Simulation summary

bulk GaN (P63mc) in which germanium occupies 6.25% of the nitrogen positions (impurity density 2.7×10²¹ cm⁻³), periodic neutral impurities, r2SCAN lattice of the undoped host, spin-orbit coupling neglected by HSE06 on r2SCAN geometries (remark: not checked against measurements; the valence band edge is ill-defined) → calculated mean energy of the third-lowest minority-spin impurity band in the gap (above the valence band edge) 2.25 eV, calculated bottom of the third-lowest minority-spin impurity band in the gap (above the valence band edge) 1.34 eV, calculated top of the third-lowest minority-spin impurity band in the gap (above the valence band edge) 2.94 eV, filling of the third-lowest minority-spin impurity band in the gap 22 %, share on Ge of the third-lowest minority-spin impurity band in the gap 34 %, share on Ge's neighbors of the third-lowest minority-spin impurity band in the gap 30 %
3.0×10²¹ cm⁻³ In-doped SiC (polytype 4H, P63mc, C-site dopant fraction 6.25%), periodic neutral impurity centers of 3m symmetry, hexagonal site with a first shell of 4 Si, pristine r2SCAN lattice vectors, non-SOC calculation by TASK on r2SCAN geometries (remark: not checked against measurements; another form is close in energy, and other methods may prefer it) → calculated mean energy of the third-lowest minority-spin impurity band in the gap (above the valence band edge) 2.70 eV, calculated bottom of the third-lowest minority-spin impurity band in the gap (above the valence band edge) 2.18 eV, calculated top of the third-lowest minority-spin impurity band in the gap (above the valence band edge) 3.46 eV, filling of the third-lowest minority-spin impurity band in the gap 44 %, share on In of the third-lowest minority-spin impurity band in the gap 31 %, share on In's neighbors of the third-lowest minority-spin impurity band in the gap 26 %
4H-SiC (P63mc) with Al on 2.78% of the C sites (1.3×10²¹ cm⁻³), periodic array of neutral dopants, site beside 4 Si (quasi-cubic), at the undoped r2SCAN lattice, site symmetry 3m, no spin-orbit coupling by LAK on r2SCAN geometries (remark: not checked against measurements; another form is close in energy, and other methods may prefer it) → calculated mean energy of the third-lowest minority-spin impurity band in the gap (above the valence band edge) 1.82 eV, calculated bottom of the third-lowest minority-spin impurity band in the gap (above the valence band edge) 1.53 eV, calculated top of the third-lowest minority-spin impurity band in the gap (above the valence band edge) 2.05 eV, filling of the third-lowest minority-spin impurity band in the gap 19 %, share on Al of the third-lowest minority-spin impurity band in the gap 20 %, share on Al's neighbors of the third-lowest minority-spin impurity band in the gap 32 %